Calculated properties

rev-vdW-DF2 run on CH3CH(CH3)NCHCH surface species on a NiAl(100) slab with aluminum termination finished: minimum bond length from adsorbed-species carbon to surface aluminum = 2.04 angstrom, minimum bond length from adsorbed-species nitrogen to surface aluminum = 1.95 angstrom, largest C-C bond length inside the adsorbate = 1.53 angstrom, longest C-N bond length in the adsorbate = 1.49 angstrom
rev-vdW-DF2 run on adsorbed CCCC(CF)O on θ-CuAl2(101) with mixed Al/Cu termination (remark: the surface itself rearranges) finished: minimum bond length from adsorbed-species carbon to surface aluminum = 1.96 angstrom, minimum bond length from adsorbed-species carbon to surface copper = 2.12 angstrom, minimum bond length from adsorbed-species oxygen to surface aluminum = 1.84 angstrom, largest C-C bond length inside the adsorbate = 1.45 angstrom, C–O bond distance in the adsorbate = 1.35 angstrom, C–F bond distance in the adsorbate = 1.38 angstrom
rev-vdW-DF2 run on Al(CH3CH(CH2)CH3)2(iPr-amd) adsorbed on Al/Cu-terminated η2-CuAl(001) (axes b < c < a), iPr-amd: N,N'-diisopropylacetamidinate (remark: some starts fell apart, so it may be short-lived) finished: minimum bond length from adsorbed-species carbon to surface aluminum = 2.10 angstrom, minimum bond length from adsorbed-species nitrogen to surface aluminum = 2.02 angstrom, longest Al-C bond length in the adsorbate = 2.51 angstrom, largest C-C bond length inside the adsorbate = 1.55 angstrom, longest Al-N bond length in the adsorbate = 2.00 angstrom, longest C-N bond length in the adsorbate = 1.58 angstrom
rev-vdW-DF2 run on CH3CH2NCH2 adsorbed on Al-terminated Ni2Al3(10-11) finished: minimum bond length from adsorbed-species carbon to surface aluminum = 2.08 angstrom, minimum bond length from adsorbed-species nitrogen to surface aluminum = 1.98 angstrom, longest C-N bond length in the adsorbate = 1.51 angstrom, r(C–C) within the adsorbate = 1.52 angstrom
rev-vdW-DF2 run on CH3 adsorbed on Al-terminated Al3Ta(110) precovered with 17.2 F per nm², 1.4 nm² cell (remark: the surface itself rearranges; the layer rearranges into a lower form than its reference; an adsorbed state may be short-lived; the layer has a lower arrangement that the search missed; may include a further rebuilding of the surface; the layer is metastable) finished: minimum bond length from adsorbed-species carbon to surface aluminum = 1.93 angstrom, C–H bond distance in the adsorbate = 1.10 angstrom
rev-vdW-DF2 run on cyclo[CH2CH2CH2CHCH] adsorbed on Al-terminated D023-ZrAl3(110) finished: minimum bond length from adsorbed-species carbon to surface aluminum = 2.00 angstrom, largest C-C bond length inside the adsorbate = 1.57 angstrom